{"compound": "monoclinic HfO2", "space_group": "P21/c", "system": "Ti on Hf's site next to interstitial Li, charge -1, spin 1, about C1 symmetry", "method": "HSE06 hybrid DFT", "net spin on all the Hf atoms [electrons]": 0.11, "net spin on all the Li atoms [electrons]": 0.05, "net spin on all the O atoms [electrons]": 0.26, "net spin on all the Ti atoms [electrons]": 1.58}